Calculated properties

compound & symmetry & system & method & N vacancy formation energy with RPA correction [eV] \\
\hline
Ca3 Ga1 N3 & #176 & $\mathrm{V_{N}}^{0}$ defect & r2SCAN with the RPA's correction & 1.89 \\
Al1 N4 Ti3 & #221 & $\mathrm{V_{N}}^{0}$ defect & r2SCAN with the RPA's correction & 2.50 \\
Tm4HfN5 & I4/m & neutral N vacancy & r2SCAN with the RPA's correction & 4.45 \\
N8 Ti7 V1 & #225 & $\mathrm{Va_{N}}^{0}$ defect & r2SCAN with the RPA's correction & 2.68 \\